Calculations on a Zn atom (bonded to 4 O at 1.90 to 2.15 Å) in amorphous ternary oxide containing gallium and zinc in a mole ratio of 1 to 2 (undefected host, quenched structure no. 7) with LAK on r2SCAN geometries (remark: such values missed their lab check; a learned potential made the glass) yield a quadrupole coupling C_Q of ⁶⁷Zn of -23.4 MHz.